DFT results

compound; space group; case; expt.; method; remark; result
ferroelectric LiTaO3; R3c; -; band gap 4.7 eV; r²SCAN; -; calculated band gap 4.4 eV
CeNi2Ge2; I4/mmm; -; -; r²SCAN; -; density of states within about 0.4 eV of the Fermi level 1.577 states/eV per atom
LiNbO3-type MnSnO3; -; -; -; GGA-PBE; not the ground state; energy of formation -1.5 eV per atom
Y2GaInN4; R-3m; (11-20) face, slab thickness = 6.7 Å; -; HSEsol; -; calculated smallest direct gap 1.579 eV